Calculated properties

We ran r2SCAN-D4//PBE0-D3(BJ) on the gas-phase reaction AsH2Et → AsH3 + C2H4 (remark: not checked against measurements) and found that its Δ‡H at 298 K (one step) is 241.3 kJ mol⁻¹. We ran r2SCAN-D4//PBE0-D3(BJ) on the gas-phase reaction MoCl4(thf)2 + H2 → MoHCl3(thf)2 + HCl (thf: tetrahydrofuran) (remark: not checked against measurements; oxidative addition wasn't searched) and found that its enthalpy of activation at 298 K (one step, relative to separated reactants) is 128.0 kJ mol⁻¹. When the bimolecular gas-phase abstraction step SiH3 + RuCl4 → SiH3Cl + RuCl3 is calculated with ωB97M-V//ωB97X-D3(BJ) (remark: this method missed its lab check on activation energies; a ground state's spin is unsure), the activation enthalpy ΔH‡ at 298 K (quartet pathway, relative to isolated reactants) is -204.1 kJ mol⁻¹. We ran ωB97M-V//PBE0-D3(BJ) in PySCF on the gas-phase reaction AlMe2(tBu) → AlHMe2 + Me2C=CH2 (remark: this method missed its lab check) and found that its Δ‡H at 298 K (one step) is 127.1 kJ mol⁻¹. We ran RPBE//PBE0-D3(BJ) on the gas-phase reaction BHCl2 → BCl + HCl (remark: the same calculation in ωB97M-V missed its lab check on main-group barriers; the saddle lies below the separated products) and found that its one-step enthalpy of activation, 298 K is 316.7 kJ mol⁻¹. When the gas-phase protolysis SiH2Cl2 + HI → SiHCl2I + H2 is calculated with r2SCAN-D4//ωB97X-D3(BJ) (remark: the same calculation in ωB97M-V missed its lab check on activation energies), the enthalpy of the singlet transition state relative to the separated reactants at 298 K is 135.0 kJ mol⁻¹. We ran r2SCAN-D4//ωB97X-D3(BJ) on the gas-phase reaction of RhCl(PF3)2 with CH4 giving the oxidative-addition product RhH(CH3)Cl(PF3)2 (remark: the same calculation in ωB97M-V missed its lab check on activation energies; part of the path wasn't followed, so the barrier may be higher) and found that its enthalpy of the singlet transition state relative to the separated reactants at 298 K is 53.2 kJ mol⁻¹. We ran ωB97M-V//PBE0-D3(BJ) on the gas-phase reaction TaF5 + NH3 → TaF4(NH2) + HF (remark: not checked against measurements; the saddle lies below the separated products; the barrier from the reactants' complex may be much higher) and found that its enthalpy of activation at 298 K (one step, relative to separated reactants) is 43.4 kJ mol⁻¹, its Δ‡G (one step, 298 K, 1 bar, from separated reactants) is 85 kJ mol⁻¹, its Δ‡G (one step, 500 K, 1 bar, from separated reactants) is 114 kJ mol⁻¹ and its Δ‡G (one step, 700 K, 1 bar, from separated reactants) is 142 kJ mol⁻¹. When the gas-phase reaction Ir(MeCp)(cod) + NH3 → Ir(NH2)(cod) + MeCpH (cod: 1,5-cyclooctadiene) is calculated with ωB97M-V (remark: not checked against measurements; the saddle lies below the separated products; the barrier from the reactants' complex may be much higher), the enthalpy of activation at 298 K (one step, relative to separated reactants) is 149.1 kJ mol⁻¹, the Δ‡G (one step, 298 K, 1 bar, from separated reactants) is 197 kJ mol⁻¹, the Δ‡G (one step, 500 K, 1 bar, from separated reactants) is 230 kJ mol⁻¹, the Δ‡G (one step, 700 K, 1 bar, from separated reactants) is 263 kJ mol⁻¹ and the entropy change from separated reactants to the transition state of one step (298 K, 1 bar) is -161 J/(mol K). We ran CCSD(T)//PBE0-D3(BJ) on the gas-phase reaction Hf(NEt2)(OMe)3 → HfH(OMe)3 + EtN=CHMe (remark: not checked against measurements; the saddle lies below the separated products) and found that its Δ‡H at 298 K (one step) is 164.4 kJ mol⁻¹. When the gas-phase reaction SiCl(CH3)3 + SiH(NH2)3 → SiH(CH3)3 + SiCl(NH2)3 (second reactant: a molecular model of a hydride on nitride; surface modeled: silicon nitride) is calculated with ωB97M-V//ωB97X-D3(BJ) (remark: not checked against measurements), the enthalpy of the singlet transition state relative to the separated reactants at 298 K is 141.2 kJ mol⁻¹. When the gas-phase reaction SiH3OCH(CH3)2 → SiHOCH(CH3)2 + H2 is calculated with r2SCAN-D4//PBE0-D3(BJ) (remark: the same calculation in ωB97M-V missed its lab check on main-group barriers), the one-step enthalpy of activation, 298 K is 244.3 kJ mol⁻¹. We ran PW6B95-D3(BJ)//ωB97X-D3(BJ) on the ligand redistribution Rh(CH2CHCH2)3(g) + SiH2Cl2(g) → Rh(CH2CHCH2)2Cl(g) + SiH2ClCH2CHCH2(g) (remark: not checked against measurements; part of the path wasn't followed, so the barrier may be higher) and found that its enthalpy of the singlet transition state relative to the separated reactants at 298 K is 58.4 kJ mol⁻¹. When the gas-phase oxidative addition Pt(CH2CHCH2)2 + NH3 → PtH(CH2CHCH2)2(NH2) is calculated with ωB97M-V//ωB97X-D3(BJ) (remark: this method missed its lab check on activation energies), the enthalpy of the singlet transition state relative to the separated reactants at 298 K is 180.2 kJ mol⁻¹. When the ligand redistribution GeH4(g) + Al(CH3)3(g) → GeH3CH3(g) + AlH(CH3)2(g) is calculated with ωB97M-V//ωB97X-D3(BJ) (remark: not checked against measurements), the enthalpy of the singlet transition state relative to the separated reactants at 298 K is 113.6 kJ mol⁻¹. We ran PBE0-D3(BJ) on the gas-phase reaction Ir(iPr-amd)(cod) + NH3 → Ir(NH2)(cod) + HiPr-amd (cod: 1,5-cyclooctadiene, iPr-amd: N,N'-diisopropylacetamidinato) (remark: not checked against measurements; the saddle lies below the separated products; the barrier from the reactants' complex may be much higher) and found that its enthalpy of activation at 298 K (one step, relative to separated reactants) is 0.9 kJ mol⁻¹ and its entropy change from separated reactants to the transition state of one step (298 K, 1 bar) is -165 J/(mol K). We ran CCSD(T)//PBE0-D3(BJ) on the gas-phase reaction SiPh(OMe)3 + H2O → SiPh(OH)(OMe)2 + MeOH (remark: not checked against measurements; the barrier from the reactants' complex may be much higher) and found that its enthalpy of activation at 298 K (one step, relative to separated reactants) is 97.2 kJ mol⁻¹. We ran ωB97M(2)//PBE0-D3(BJ) on the gas-phase reaction Ga(NMe2)3 → GaH(NMe2)2 + MeN=CH2 (remark: not checked against measurements) and found that its Δ‡H at 298 K (one step) is 192.1 kJ mol⁻¹. When the gas-phase reaction Nb(OtBu)5 → Nb(OH)(OtBu)4 + Me2C=CH2 is calculated with PBE0-D3(BJ)//ωB97M-V (remark: not checked against measurements), the Δ‡H at 298 K (one step) is 200.2 kJ mol⁻¹. When the ligand redistribution Si(CH3)4(g) + Si2H6(g) → SiH(CH3)3(g) + CH3SiH2SiH3(g) is calculated with PBE0-D3(BJ)//ωB97X-D3(BJ) (remark: not checked against measurements), the enthalpy of the singlet transition state relative to the separated reactants at 298 K is 277.0 kJ mol⁻¹. When the gas-phase reaction Sn(hmds)2 + HF → SnF(hmds) + SiMe3(NHSiMe3) (hmds: bis(trimethylsilyl)amido) is calculated with ωB97M-V//PBE0-D3(BJ) (remark: not checked against measurements; the reactants first form a complex; the barrier from the reactants' complex may be much higher), the enthalpy of activation at 298 K (one step, relative to separated reactants) is -33.7 kJ mol⁻¹, the Δ‡G (one step, 298 K, 1 bar, from separated reactants) is 10 kJ mol⁻¹, the Δ‡G (one step, 500 K, 1 bar, from separated reactants) is 41 kJ mol⁻¹ and the Δ‡G (one step, 700 K, 1 bar, from separated reactants) is 72 kJ mol⁻¹. We ran PW6B95-D3(BJ)//ωB97X-D3(BJ) on the bimolecular gas-phase abstraction step SiH3 + ZrF4 → SiH3F + ZrF3 (remark: the same calculation in ωB97M-V missed its lab check on activation energies) and found that its enthalpy of activation at 298 K (doublet pathway, from separated reactants) is 27.6 kJ mol⁻¹. We ran PW6B95-D3(BJ)//ωB97X-D3(BJ) on the gas-phase reaction Si(CH3)3(NHSi(CH3)3) + C6H5OH → Si(CH3)3(OC6H5) + Si(CH3)3(NH2) (second reactant: a molecular model of a phenolic hydroxyl; surface modeled: an oxidised carbon mask, or a resist) (remark: not checked against measurements; part of the path wasn't followed, so the barrier may be higher) and found that its enthalpy of the singlet transition state relative to the separated reactants at 298 K is 77.4 kJ mol⁻¹. We ran rev-vdW-DF2//PBE0-D3(BJ) on the gas-phase reaction CH3NCHC(CH2)OH → CH3NCHCCH + H2O (remark: the same calculation in ωB97M-V missed its lab check on main-group barriers) and found that its one-step enthalpy of activation, 298 K is 324.1 kJ mol⁻¹. We ran r2SCAN-D4//PBE0-D3(BJ) on the gas-phase reaction Al(CH3CH(CH2)CH3)Br2 → Al(CH3)Br2 + CH3CHCH2 (remark: the same calculation in ωB97M-V missed its lab check on main-group barriers) and found that its one-step enthalpy of activation, 298 K is 129.5 kJ mol⁻¹. When the gas-phase ligand exchange Ru(C2H5)Cp(CO)2 + SiCl4 → RuCpCl(CO)2 + SiCl3CH2CH3 is calculated with r2SCAN-D4//ωB97X-D3(BJ) (remark: not checked against measurements; part of the path wasn't followed, so the barrier may be higher), the enthalpy of the singlet transition state relative to the separated reactants at 298 K is 151.3 kJ mol⁻¹. When the gas-phase reaction Hf(CH3)2Cp2 + HOSiH2OSiH2OH → Hf(OSiH2OSiH2OH)(CH3)Cp2 + CH4 (path: proton relay through the neighboring OH; second reactant: a molecular model of a pair of neighbouring silanols; surface modeled: silica) is calculated with PW6B95-D3(BJ)//ωB97X-D3(BJ) (remark: not checked against measurements; the direct proton transfer may be lower), the enthalpy of the singlet transition state relative to the separated reactants at 298 K is -0.7 kJ mol⁻¹. We ran PBE0-D3(BJ)//ωB97X-D3(BJ) on the gas-phase reaction CH3CH2SH + Si(OH)3(Si(OH)3) → SiH(OH)3 + Si(OH)3(SCH2CH3) (second reactant: a molecular model of an oxygen vacancy, which is an Si-Si bond; surface modeled: silica) (remark: not checked against measurements) and found that its enthalpy of the singlet transition state relative to the separated reactants at 298 K is 154.4 kJ mol⁻¹. We ran r2SCAN-D4//ωB97X-D3(BJ) on the gas-phase protolysis MoH2Cp2 + HCl → MoHCp2Cl + H2 (remark: the same calculation in ωB97M-V missed its lab check on activation energies) and found that its enthalpy of the singlet transition state relative to the separated reactants at 298 K is 95.0 kJ mol⁻¹. When the gas-phase conversion of WF6 to W(SiCl3)F5 via silylation by SiHCl3 with release of HF is calculated with ωB97M-V//ωB97X-D3(BJ) (remark: not checked against measurements), the enthalpy of the singlet transition state relative to the separated reactants at 298 K is 234.8 kJ mol⁻¹. When the gas-phase reaction Si2H6 + HF → SiH3F + SiH4 is calculated with CCSD(T)//PBE0-D3(BJ) (remark: not checked against measurements; the barrier from the reactants' complex may be much higher), the enthalpy of activation at 298 K (one step, relative to separated reactants) is 156.0 kJ mol⁻¹. When the gas-phase reaction GaH2(OSiMe3) → GaH + SiMe3(OH) is calculated with PBE0-D3(BJ) (remark: not checked against measurements), the Δ‡H at 298 K (one step) is 227.1 kJ mol⁻¹ and the single-step entropy of the transition state relative to the reactants at 298 K and 1 bar is 12 J/(mol K).